[DFT-HSE06] monoclinic CsSc3Nb2W2O16 in P2/c: mean atomic volume = 13 Å³/atom
[DFT-r2SCAN] cubic Ti8C7 in P4_332, dilute solid solution of copper: lattice volume change per dissolved copper atom = 9.3 Å^3
[DFT-r2SCAN] tetragonal Zr2MoSi2 in P4/mbm: mean atomic volume = 17 Å³/atom
[r²SCANh] CuAu-I ordered InGaAs2 in P-4m2: mean atomic volume = 25 Å³/atom